Nb₄CN₃ (P3̄m1) by DFT (PBEsol) → E_form -1.08 eV per atom
Cu₇Zn (P2/m) by AM05 → E_form -0.04 eV per atom